First-principles data

Q: What does HISS give for Zr substituting for Ca in CaNi3Si2 in P6/mmm (1 in 6)?
A: The density of states N(E) averaged over approximately E_F ± 0.4 eV is 0.408 states/eV per atom.

Q: What does PET-MAD-S 1.6 (machine-learned potential) give for PbCrO4 in I41/a?
A: The C11 is 98.26 GPa, the C12 is 62.53 GPa, the C13 is 48.46 GPa, the C33 is 96.80 GPa, the C44 is 24.95 GPa and the max. Γ phonon freq. (computed cell) is 848.9 1/cm.

Q: What does PBEsol give for the (010) surface plane of Au3GaSn in No. 11 (4.2 Å thick)?
A: The computed band gap is 0.00 eV.

Task: estimate the PET-OMat-S+D3(BJ) (machine-learned potential) result for a two-dimensional (2D) nanosheet of Hf3S5Te in No. 157 (2 ML).
Answer: cleavage energy 0.40 J/m^2

Q: What does r2SCAN+rVV10 give for the (100) surface of SrO2 in Immm (10.5 Å film)?
A: The surface energy per unit area is 1.03 J/m^2.

Task: estimate the PET-OMat-S (machine-learned potential) result for CoPdHf3Si4 in No. 8.
Answer: atomic volume 15.8 Å3/atom

Q: What does BEEF-vdW give for ordered PdNiSn0.5Ge0.5 in No. 2 (remark: doubtful: it includes the strain energy of another functional's geometry)?
A: The formation energy is -0.33 eV/atom.

Q: What does PBEsol give for the (010) surface of MgAuAg3 in Cmcm (10.4 Å film)?
A: The density of states N(E) averaged over approximately E_F ± 0.2 eV is 0.289 states/eV per atom.